Computed values

According to LDA, SrGe2I6 (C2/m) (+2% biaxial strain in the (001) plane) has a CBM effective mass of 0.45 m_0.
According to HSE06, SrIn2O4 (Ama2) has a CBM effective mass of 0.35 m_0.
At the r²SCAN level, MgCdZn4Se6 (P3m1, No. 156) (uniaxially strained by -1.5% along [1-100]) shows a CBM effective mass of 0.13 m_0.
According to r²SCAN, Cs2InBiI6 (R3, No. 146) (remark: doubtful) has a CBM effective mass of 0.16 m_0.
According to vdW-DF-cx, GePtS3Se (Pm) has a CBM effective mass of 0.72 m_0.
According to HSE06, MgHgPb2P4 (I-4, No. 82) has a CBM effective mass of 0.03 m_0.
At the PBEsol level, Ta2SnO6 (C2/c) (-4.5% biaxial strain in the (010) plane, other dimensions held) (remark: doubtful) shows a CBM effective mass of 1.50 m_0.
At the HSE06 level, PbGe2Cl6 (C2/m, No. 12) (uniaxially strained by -3% along [100]) shows a CBM effective mass of 0.51 m_0.
At the r²SCAN+D3(BJ) level, SnW2O8 (P-3m1, No. 164) shows a CBM effective mass of 1.75 m_0.
At the LDA level, 1T-hafnium diselenide (P-3m1, No. 164) shows a CBM effective mass of 0.42 m_0.
At the r²SCAN level, Cd3MgZn2Se5Te (Cm, No. 8) (shear strain of +2.25% between the [100] and [010] directions) shows a CBM effective mass of 0.12 m_0.
According to HSE06, carbon (C) (C2/m, No. 12) (uniaxially strained by -0.5% along [100]) has a CBM effective mass of 0.42 m_0. Measurements on unstrained C (diamond, Fd-3m) find an electron mass of 0.386 m_e (single crystal, conductivity, time-resolved cyclotron resonance).